Compound  System  Theory  Highest force resisting the escape of F from the surface [eV/Å]  Outward normal displacement of F at peak force [Å]  Polar ejection angle θ as the F clears the surface [deg]  Kinetic energy of the outgoing fluorine atom transverse to the surface normal as it comes free [eV]  E_kin of the slab at the instant the ejected F clears the surface [eV]  Maximum atomic displacement in the slab as the F atom clears the surface [Å]
initially bare Al(110), then modified (added F: 8.9 per nm²)  recoil ejection of F from the surface, kick along the outward normal to the F atom, which has 1 F-Al bond to the surface and is outermost, 0.90 nm² cell at 0 K, one trajectory after a recoil of 8.492 eV  r2SCAN molecular dynamics  4.55  0.62  24  0.20  0.63  0.48